Computed values

non-crystalline SiOCN with 11 atom % H (represented by Si40O40N18C10H14), one Xe atom, most stable site in a single supercell, center 2.82 Å from the nearest unperturbed host atom, shortest guest–host distance d(Xe–H) = 2.84 Å, static
functional: r²SCAN+rVV10
remark: the glass is a bond-switching model
Bader effective charge of xenon: 0.04 e
maximum atomic displacement of the glass: 0.10 angstrom
glass deformation energy E_def: 0.03 eV

thermal atomic layer deposition of TaSi2 from TaCl5 followed by Si2H6 on the Si-terminated TaSi2(10-12) surface, doses: 10 Pa for 2 s then 100 Pa for 10 s, with 5 s purges
functional: a mean-field microkinetic model on rev-vdW-DF2 (worse than guessing on published processes)
remark: this model missed its lab check; some by-products' volatility is assumed; saturation is unsure, as dense layers rebuild the surface; no growth of TaSi2; that may be false, as this functional puts deposition too far uphill
net Si deposition per ALD cycle at 100 °C: 0.00 atoms/nm²
net Ta deposition per ALD cycle at 100 °C: 0.00 atoms/nm²
net Si deposition per ALD cycle at 200 °C: 0.00 atoms/nm²
net Ta deposition per ALD cycle at 200 °C: 0.00 atoms/nm²

amorphous Ga-Zn-O with Ga:Zn = 5:1, Ga atom (neighbours O at 1.79, 1.84 and 1.90 Å; nearest metal Ga at 2.66 Å; 2.11 Å from the defect) with the most spin in its sphere at an O vacancy (charge +1; the missing O was bonded to 3 Ga; nearest metals Ga at 1.9 Å, Ga at 2.1 Å, Ga at 2.4 Å, Ga at 2.4 Å and Ga at 3.2 Å)
functional: HSE06 on r²SCAN geometries
remark: not checked against measurements; a learned potential made the glass; this method's Ga and In couplings were 30 to 70% too small in two measured radicals; the isotropic part lacks core polarization; this form is never the stable one in HSE06
⁶⁹Ga Fermi-contact hyperfine constant: 1094 MHz
smallest-magnitude principal value of the ⁶⁹Ga hyperfine tensor: 1025 MHz
⁶⁹Ga hyperfine principal value (intermediate in magnitude): 1028 MHz
gallium-69 principal hyperfine parameter A of largest magnitude: 1228 MHz

diamond (C), interstitial As atom (As_i), charge state +1, 2 unpaired electrons, free-carrier scattering neglected, defect concentration 1 × 10²⁰ cm⁻³
functional: PBEsol (partly with r²SCAN force constants) + T-matrix and Boltzmann transport
remark: the same calculation in r2SCAN missed its lab check on dopants that give free carriers; leaves out scattering by the defect's spin or reorientation; from a small supercell, whose images affect the defect strongly
κph at 300 K for a 20 nm phonon-boundary scattering length: 57.7 W/m-K
κph at 300 K for a 100 nm phonon-boundary scattering length: 134 W/m-K
κph at 300 K for a 1000 nm phonon-boundary scattering length: 217 W/m-K

P-substituted 2H-MoSe2 (P63/mmc, 2.08% of Se replaced, N_P = 6.7×10²⁰ cm⁻³), layered crystal in bulk form, neutral dopant superlattice, r2SCAN+rVV10 cell parameters of the undoped host, SOC excluded
functional: r²SCAN on r²SCAN+rVV10 geometries
remark: not checked against measurements; the sampled k-points may miss some valleys
hole Fermi energy (Ev − EF) with the acceptors replaced by host atoms and their holes compensated by jellium: 0.285 eV

hydroxylated α-cristobalite SiO2(101) (single silanols, 4.9 OH/nm²), gain peak (mostly the C-H stretch of CH bonded to two C) in the infrared difference spectrum (after less before, reacting groups only, field normal to the surface, 20 cm-1 line width) of the step O-H* + SiPh(OMe)3 → O-SiPh(OMe)2* + MeOH, 1.6 nm² per periodic cell
functional: r²SCAN+rVV10
remark: not checked against measurements; the product may have lower forms
per-cell gain in infrared absorption intensity, given as that of one equally tall line: 18 km/mol

two-atom system of uncharged Mo and Cs in free space, zero of energy at infinitely separated atoms, lowest electronic state obtained
functional: scalar-relativistic MP2
remark: not checked against measurements
interaction energy ΔE_int at 0.35 Å: 8740.5 eV
interaction energy ΔE_int at 0.4 Å: 6024.4 eV
interaction energy ΔE_int at 0.45 Å: 4346.1 eV
interaction energy ΔE_int at 0.5 Å: 3233.5 eV
interaction energy ΔE_int at 0.6 Å: 1854.0 eV
interaction energy ΔE_int at 0.7 Å: 1076.6 eV

Si0.5Ge0.5(100)-(2×1), with one Cl on each dimer atom, etch step (*Ge)(*Si)SiCl2 → the surface without it + SiCl2(g) (SiCl2 leaving; once the site has reacted with 1 Cl2), 1.22 nm² cell
functional: rev-vdW-DF2//r²SCAN+rVV10
remark: r2SCAN+rVV10 missed its lab check on desorption; includes the strain of a crowded layer; one random arrangement of the alloy
ΔE to the separated products: 1.46 eV
E_des(product): 0.27 eV